Simulation summary

[HSE06 + spin-orbit coupling] stannite copper zinc tin selenide: undoped carriers of each sign (300 K) = 5.5e+13 per cm³, undoped carriers of each sign (600 K) = 4.9e+16 per cm³, undoped carriers of each sign (900 K) = 7.1e+17 per cm³